{"formula": "a-SiO2 slab with 4.1 surface OH per nm²", "case": "Mo(C6H6)2 adsorbed, slab cell with a surface area of 1.45 nm²", "xc": "r2SCAN+rVV10", "remark": "one patch of a glass that a learned potential made; the slab has a lower form", "change in the surface-normal dipole moment per cell on adsorption, positive if its positive end is on the vacuum side [e Å]": 0.28, "ΔZPE for adsorption [eV]": 0.06, "entropy change on adsorption (harmonic approximation, 250 °C, 1 bar) [J/(mol K)]": -168}